crystal & symmetry & case & method & result & observed \\
\hline
ScAl3O6 & P-3m1 & -2% biaxial strain in the (0001) plane & DFT (LDA) & calculated energy gap 3.94 eV & - \\
YInN2 & R-3m & at 3 GPa & GW (G₀W₀@PBE) & calculated energy gap 2.48 eV & - \\
tetragonal AgAlCo & I4mm, no. 107 & +4.5% (001) biaxial strain & DFT (PBEsol) & strain along the (001) plane normal -5.643 % & - \\
monoclinic AsGa2In2P3 & Pm, no. 6 & - & DFT (PBEsol) & enthalpy of formation -0.24 eV/atom & - \\
tetragonal C5Si4Sn & I-4m2, no. 119 & - & PBE+D3(BJ) & effective mass of electrons 0.30 m0 & - \\
triclinic AsGa4PSb2 & P1, no. 1 & - & DFT (PBE) & a-axis lattice constant 7.243 Å; cell length b 8.379 Å; cell parameter along the c axis 8.385 Å; mass density 5.024 g cm⁻³; mean nearest-neighbor separation 2.492 Å; smallest first-neighbour distance of gallium 2.408 Å & - \\
trigonal CdSeTeZn & P3m1, no. 156 & -0.5% (0001) biaxial strain & PET-OMat-S (machine-learned potential) & lowest ω_opt(Γ) (< 0 if imaginary) 34.11 cm-1 & - \\
orthorhombic Si2TiZr & Pmm2, no. 25 & - & DFT (LDA) & mean density of states in a window of roughly ±0.2 eV centred on EF 0.501 states/eV per atom; average band velocity magnitude at EF 4.732 10⁵ m/s; G_VRH 45.78 GPa; Young's modulus E in the Hill approximation 123.3 GPa; Voigt-Reuss-Hill Poisson ratio ν_VRH 0.346; longitudinal wave velocity of the polycrystalline aggregate 6.099 km/s & - \\
gray arsenic & R-3m, no. 166 & - & DFT (PBE) & mass density 5.503 g cm⁻³; mean nearest-neighbor separation 2.556 Å; a-axis lattice constant 3.818 Å; cell parameter along the c axis 10.75 Å; mean distance d_avg of the 3 nearest atoms from the As site 2.556 Å & density 5.7 g/cm³ (trigonal, 298 K), a = 3.768, c = 10.574 Å (arsenic type) \\
monoclinic IrPt7Si8 & Pm, no. 6 & - & DFT (PBE) & a-axis lattice constant 5.603 Å; cell length b 7.239 Å; cell parameter along the c axis 6.003 Å; mass density 12.16 g cm⁻³; mean nearest-neighbor separation 2.431 Å; ∠(a, c) of the conventional cell 90.22 deg & - \\
trigonal In2LaN3 & P-3m1, no. 164 & - & DFT (PBEsol) & average volume per atom 14.2 Å^3/atom & - \\
TaNb4N5 & P-6m2 & - & DFT (PBEsol) & average volume per atom 10.6 Å^3/atom & - \\